Simulation summary

Q: What does CHGNet 0.3.0+D3(BJ) (machine-learned potential) give for monoclinic ordered ZnSiP0.5SbAs0.5 [#5] (+1.5% biaxial strain in the (001) plane)?
A: The mean atomic volume is 23 Å³/atom.